DFT results

At the LDA on r2SCAN+rVV10 geometries level, a substrate-free ultrathin film of anatase-type TiO2 (parent space group I41/amd, (101) orientation, 6 cation layers) (2×1 cell, bare, 2 N on O sites and 1 O vacancy per 39 Å² cell, dopants in the second cation layer) (remark: not checked against measurements) shows a N solution energy E_sol (NH3 as source, H2O as by-product) of 2.631 eV per N and a doping-induced change in the vacuum level difference (dopant-side surface minus opposite surface) of -0.07 eV.
At the LDA on r2SCAN+rVV10 geometries level, a vacuum-separated HfO2 (100) slab containing 6 cation planes and constructed from the non-centrosymmetric orthorhombic structure (space group Pca2_1) (polar axis c, 1×2 cell, bare, doped with 1 N for O and 1 F for O per 51 Å² cell, dopants in the outermost cation layer) (remark: not checked against measurements) shows a N dopant solution energy vs. HF and NH3 taken in and H2O expelled of 0.977 eV per N and a doping-induced change in the vacuum level difference (dopant-side surface minus opposite surface) of -0.44 eV.